1. orthorhombic Tl2PbBr4 (Pbam, no. 55): r2SCAN+rVV10 energy above hull 27 meV/atom, cohesive energy 2.95 eV/atom, density 6.24 g/cm³, formation energy with spin-orbit coupling -0.894 eV/atom